Simulation summary

| Formula | Space group | Case | Method | Remark | Formation enthalpy [eV atom⁻¹] | experiment |
|---|---|---|---|---|---|---|
| Zr4S4Se3Te | P3m1, #156 | - | HSE06+D3(BJ) | doubtful: it includes the strain energy of another functional's geometry | -1.61 | - |
| Fr2ZnCdAs2 | P-6m2, #187 | 1 + 1 superlattice | DFT-PBEsol | - | -0.32 | - |
| tetragonal yttrium dicarbide | - | - | DFT-PBEsol | - | -0.23 | formation enthalpy -26 kcal/mol, or -0.376 eV/atom (298.15 K) |
| In2Au4BiSb | Amm2, #38 | 2 + 2 superlattice | DFT-r2SCAN | - | -0.11 | - |
| ordered Mg0.5Cd0.5Se | P4/mmm, #123 | - | PET-OMAD-S (machine-learned potential) | - | -0.85 | - |
| K2Ga2O2TeS | Pmm2 | 2 + 2 superlattice | LAK | doubtful: it includes the strain energy of another functional's geometry | -1.28 | - |
| Rb2MnBr2Cl2 | I4/mmm, #139 | 1 + 1 superlattice | DFT (LDA) | not the ground state | -1.79 | - |
| Zr4RhFe | I422 | - | PET-OMat-S (machine-learned potential) | - | -0.34 | - |
| TiPdNiAl | F-43m | - | r2SCAN+rVV10 | doubtful: it includes the strain energy of another functional's geometry | -0.67 | - |
| ScRh2NiB | P4/mmm, #123 | - | DFT-PBEsol | - | -0.72 | - |
| TlSnBi | P3m1, #156 | - | DFT-HSE06 | doubtful: it includes the strain energy of another functional's geometry | 0.10 | - |
| W2IrPt5 | Amm2, #38 | - | DFT-PBEsol | - | -0.24 | - |
| yttrium diselenide (YSe2) | Immm, #71 | - | MACE-MPA-0 (machine-learned potential) | - | -1.55 | - |
| Hf2ZrScNb4 | Cmm2 | 1 + 1 superlattice | optB86b-vdW | doubtful: it includes the strain energy of another functional's geometry | 0.10 | - |
| AgGa3AsPSe2 | Pmm2, #25 | 1 + 1 superlattice | DFT-HSE06 | - | -0.52 | - |
| SrPt3C | P4mm | - | DFT-HSE06 | - | -0.27 | - |
| Ni2SnTe2 | - | two-dimensional crystal | r2SCAN+D3(BJ) | - | -0.20 | - |
| Ta6AgAu | P4/mmm, #123 | 1 + 1 superlattice | BEEF-vdW | - | 0.13 | - |
| antiperovskite Sc3InN | - | - | DFT-PBEsol | - | -1.24 | - |
| LiIn2AsS2 | I-4m2 | - | PET-OMat-S (machine-learned potential) | - | -0.69 | - |
| Am2O2BrCl | P4mm, #99 | 1 + 1 superlattice | DFT-PBEsol | - | -2.73 | - |
| HfTiZr2S2Se6 | Pm, #6 | 1 + 1 superlattice | LAK | doubtful: it includes the strain energy of another functional's geometry | -1.48 | - |
| Sc2GeTe | R-3m | - | DFT-PBEsol | - | -1.07 | - |
| ZrTl3Cd3 | R3m, #160 | 2 + 2 superlattice | PET-MAD-S 1.6 (machine-learned potential) | - | -0.01 | - |
| Fe3Ir4Cu | P4/mmm, #123 | - | DFT-r2SCAN | not the ground state; doubtful: it includes the strain energy of another functional's geometry | 0.05 | - |
| LiHg2InSe2S2 | P-4, #81 | 2 + 2 superlattice | DFT-PBEsol | - | -0.56 | - |
| Ir4CoPtNi2 | P-4m2, #115 | 2 + 2 superlattice | DFT-PBEsol | - | 0.01 | - |
| VWBC | Pmm2, #25 | 2 + 2 superlattice | DFT-r2SCAN | - | -0.22 | - |
| KAgBr2 | Pmmm, #47 | 3 + 3 superlattice | PET-OMat-S+D3(BJ) (machine-learned potential) | - | -1.21 | - |
| CsRbZn2P2 | P-3m1, #164 | - | PET-OMat-S (machine-learned potential) | - | -0.42 | - |
| Cd2HfAlPd4 | P4/nmm, #129 | 2 + 2 superlattice | PET-MAD-S 1.6 (machine-learned potential) | - | -0.62 | - |
| CaLaTeSe | P4mm, #99 | 2 + 2 superlattice | PET-OMAD-S (machine-learned potential) | - | -1.70 | - |